Simulation summary

A Ga atom (bonded to 4 O; 2.92 Å from the defect) at an O vacancy holding two H (charge 0; as two H on metals; the missing O was bonded to 1 In, 2 Ga and 1 Zn; nearest metals Zn at 1.9 Å, Ga at 2.0 Å, In at 2.2 Å, Ga at 3.0 Å and Ga at 3.2 Å) in amorphous In-Ga-Zn oxide (In:Ga:Zn = 1:2:1) was studied in HSE06 on r2SCAN geometries (remark: such values missed their lab check; a learned potential made the glass; includes a lasting rearrangement of the glass), where its C_Q(⁷¹Ga) equals 14.6 MHz. A Ga atom (with a share of the trapped electrons; neighbours O at 1.89, 1.92 and 1.94 Å; nearest metal Zn at 2.38 Å; 3.25 Å from the defect) at interstitial H (charge -1; as a hydroxyl; nearest metals Zn at 2.4 Å, Zn at 2.5 Å, Ga at 2.5 Å, Zn at 2.8 Å and In at 3.1 Å) in a-In–Ga–Zn–O with cation ratio In:Ga:Zn = 1:3:2 was studied in LAK on r2SCAN geometries (remark: such values missed their lab check; a learned potential made the glass; metals trap two of the electrons, and in HSE06 such forms are almost never as stable as charge +1; includes a lasting rearrangement of the glass), where its C_Q(⁷¹Ga) equals -32.3 MHz and its asymmetry parameter η of the electric field gradient tensor equals 0.15. Within r²SCAN, a Ga atom (bonded to 5 O; 3.97 Å from the defect) at an O vacancy (charge 0; the missing O was bonded to 3 In and 1 Zn; nearest metals In at 1.8 Å, In at 2.0 Å, Zn at 2.1 Å, In at 2.6 Å and Ga at 3.3 Å) in a-In–Ga–Zn–O with cation ratio In:Ga:Zn = 2:1:1 (remark: such values missed their lab check; a learned potential made the glass) is found to have a C_Q(⁷¹Ga) of -13.9 MHz and an asymmetry parameter η of the electric field gradient tensor of 0.27. A Ga atom (bonded to 5 O at 1.89 to 2.11 Å) in amorphous Ga2O3 (defect-free, quenched sample 3) was studied in HSE06 on r2SCAN geometries (remark: such values missed their lab check; a learned potential made the glass), where its C_Q(⁷¹Ga) equals 18.7 MHz. A Ga atom (bonded to 4 O; 3.63 Å from the defect) at interstitial H (charge -1; as a hydroxyl; nearest metals Ga at 2.4 Å, Zn at 2.4 Å, Zn at 2.7 Å, Zn at 3.1 Å and Zn at 3.2 Å) in amorphous Ga-Zn oxide (Ga:Zn = 1:1) was studied in LAK on r2SCAN geometries (remark: such values missed their lab check; a learned potential made the glass; metals trap two of the electrons, and in HSE06 such forms are almost never as stable as charge +1; includes a lasting rearrangement of the glass), where its C_Q(⁷¹Ga) equals 16.2 MHz. Within r²SCAN, a Ga atom (bonded to 4 O; 2.93 Å from the defect) at an O vacancy holding one H (charge +1; as H on metal; the missing O was bonded to 1 In, 1 Ga and 2 Zn; nearest metals Zn at 1.9 Å, Zn at 1.9 Å, In at 2.3 Å, Ga at 2.9 Å and Ga at 3.6 Å) in a-In–Ga–Zn–O with cation ratio In:Ga:Zn = 1:1:2 (remark: such values missed their lab check; a learned potential made the glass) is found to have a C_Q(⁷¹Ga) of 32.0 MHz and an asymmetry parameter η of the electric field gradient tensor of 0.30. A Ga atom (bonded to 4 O; 2.40 Å from the defect) at interstitial H (charge -1; as a hydroxyl; nearest metals Ga at 2.4 Å, Zn at 2.6 Å, Ga at 2.6 Å, In at 2.7 Å and In at 2.9 Å) in a-InGaZnO4 (cooling rate 3 K/ps) was studied in LAK on r2SCAN geometries (remark: such values missed their lab check; a learned potential made the glass; metals trap two of the electrons, and in HSE06 such forms are almost never as stable as charge +1; includes a lasting rearrangement of the glass), where its C_Q(⁷¹Ga) equals -10.6 MHz. A Ga atom (bonded to 4 O at 1.83 to 1.86 Å) in a-In–Ga–Zn–O with cation ratio In:Ga:Zn = 5:1:3 (no defects, quench #2) was studied in r2SCAN with semicore states (remark: such values missed their lab check; a learned potential made the glass), where its C_Q(⁷¹Ga) equals 11.7 MHz. Within r²SCAN, a Ga atom (bonded to 4 O; 2.64 Å from the defect) at interstitial H (charge -1; as a hydroxyl; nearest metals Zn at 2.3 Å, In at 2.5 Å, Ga at 2.6 Å, In at 2.8 Å and In at 3.4 Å) in a-In–Ga–Zn–O with cation ratio In:Ga:Zn = 3:2:1 (remark: such values missed their lab check; a learned potential made the glass; it may ionize in a larger cell; metals trap two of the electrons, and in HSE06 such forms are almost never as stable as charge +1) is found to have a C_Q(⁷¹Ga) of 8.1 MHz and an asymmetry parameter η of the electric field gradient tensor of 0.84. Within LAK on r2SCAN geometries, a Ga atom (bonded to 4 O at 1.82 to 1.87 Å) (the higher in coupling of 2 such) in a-Ga-Zn-O (cation ratio Ga:Zn = 2:1) (no defects, quench #1) (remark: such values missed their lab check; a learned potential made the glass) is found to have a C_Q(⁷¹Ga) of 17.3 MHz. A Ga atom (bonded to 4 O; 3.36 Å from the defect) at an O vacancy (charge 0; the missing O was bonded to 2 In and 1 Ga; nearest metals Ga at 1.5 Å, In at 1.8 Å, In at 2.5 Å, Ga at 3.4 Å and Zn at 3.5 Å) in amorphous In-Ga-Zn oxide (In:Ga:Zn = 3:1:2) was studied in HSE06 on r2SCAN geometries (remark: such values missed their lab check; a learned potential made the glass), where its C_Q(⁷¹Ga) equals -18.4 MHz. Within HSE06 on r2SCAN geometries, a Ga atom (bonded to 4 O; 3.94 Å from the defect) at an O vacancy holding one H (charge +1; as H on metal; the missing O was bonded to 2 In and 2 Zn; nearest metals In at 2.0 Å, Zn at 2.2 Å, In at 2.3 Å, Zn at 2.6 Å and In at 3.4 Å) in a-In–Ga–Zn–O with cation ratio In:Ga:Zn = 4:2:3 (remark: such values missed their lab check; a learned potential made the glass) is found to have a C_Q(⁷¹Ga) of -19.6 MHz.